DFT results

When V4O7F5 [P1] is calculated with r2SCAN+U, the modulus of elasticity in shear is 40 GPa and the tensile modulus is 80 GPa.

We ran r2SCAN, from the Fermi surface on Zr$_2$AlSi$_2$ [#71] and found that its mean free-carrier plasma frequency ω$_{pl}$ is 4.22 eV.

When Y$_3$VO$_6$ [#36] is calculated with r2SCAN+U, the crystallographic density D$_x$ is 5.13 g/cm³ and the formation energy with respect to competing phases is 70 meV per atom.

We ran G₀W₀@r2SCAN on Sc$_2$GeSe [#63] (start: r²SCAN) and found that its G0W0 electron lifetime at 2 eV is 2.97 fs, its electron IMFP at 2 eV (G0W0) is 0.6 nm, its G0W0 hole lifetime at 2 eV is 6.7 fs, its hole IMFP at 2 eV (G0W0) is 3.2 nm and its electron IMFP at 5 eV (G0W0) is 0.5 nm.

We ran hybrid DFT (HSE06) on Ti$_3$SnO$_8$ [#65] and found that its formation energy per atom is -2.8 eV per atom.

We ran Boltzmann equation in PET-OMat, on a structure that the potential relaxed and DFT didn't on BaCuInF$_7$ [#15] (temperature: 300) and found that its phonon ⟨Γ/ω⟩ at room temperature (MLIP, BTE) is 5.21 %, its coherence fraction κ$_C$/κ$_L$ at room temperature (MLIP, BTE) is 29.96 %, its proportion of heat-carrying phonon scattering due to 4-phonon interactions at room temperature (Peierls-Boltzmann equation, machine-learning force field) is 20.1 % and its phonon MFP at 50% of cumulative κ$_L$ at room temperature from the Boltzmann transport equation with an MLIP is 6.5 nm.

When V$_3$Cr$_2$B$_6$ [#65] is calculated with DFT (r2SCAN), the formation energy per atom is -0.7 eV per atom.

When Heusler Co$_2$MnGe is calculated with DFT (r2SCAN), the principal plasma energy ratio ħω_p,mid/ħω_p,max is 1, the flat-surface solar absorptance is 50 %, the light transmittance τ$_v$ of a layer of thickness 10 nm under daylight illumination is 27 %, the plasmonic figure of merit −ε′/ε″ at 633 nm is 0.00, the spectral reflectance at 633 nm is 39 % and the reflectance contrast between polarisations at 633 nm is 0 points.